At the r2SCAN meta-GGA level, Ga2La2O2Se3S [Pmc2_1] shows a volume per atom of 20.0 Å³ per atom. According to PET-MAD-S 1.6 (machine-learned potential), InCaF6 [Fm-3m] has a volume per atom of 20.0 Å³ per atom. At the LAK level, ordered AlP0.75As0.25 [Pmm2] shows a conduction-band effective mass of 0.33 m_e. At the AM05 level, Hg5S4Se [I4/mmm] (on the lattice of Pb5S4Se) shows a theoretical Eg of 0.00 eV. According to DFT-LDA, Al8PAs5Sb2 [R3m] has a directionally averaged hole effective mass (harmonic mean) of 0.299 m_e. At the r²SCAN+D3(BJ)-ATM level, NbLu3O7 [Cmcm] shows a directionally averaged hole effective mass (harmonic mean) of 3.422 m_e. According to r2SCAN meta-GGA, Ag2ZnVTe4 [I-4] has a calculated density of 5.791 g/cm³, a mean nearest-neighbour (NN) spacing of 2.642 Å, an a of 6.320 Å, a unit cell dimension c of 12.10 Å and a mean V-site bond distance (CN = 4) of 2.583 Å. At the HSE06 hybrid DFT level, YbCs2Cl4 [I4/mmm] (pressure: 3 GPa) shows a volume per atom of 32.8 Å³ per atom. According to HSE06 hybrid DFT, InSnAu2 [Fm-3m] has a density of electronic states g(E) within roughly 0.2 eV on either side of the Fermi level of 0.391 states/eV per atom and a ⟨vF⟩ of 14.68 10⁵ m/s. According to DFT (PBEsol), Zn4SSe3 [R3m] (remark: without LO-TO splitting) has a highest-frequency Γ mode without LO–TO splitting of 313 1/cm. According to SevenNet-l3i5 (machine-learned potential), RbKO [P4/nmm] has a formation energy per atom of -0.90 eV atom⁻¹. According to r2SCAN meta-GGA, Pd6Au2Mg3Cd [I4mm] (on the lattice of Pd6Au2Zn3Cd) has a density of electronic states g(E) within roughly 0.4 eV on either side of the Fermi level of 0.230 states/eV per atom.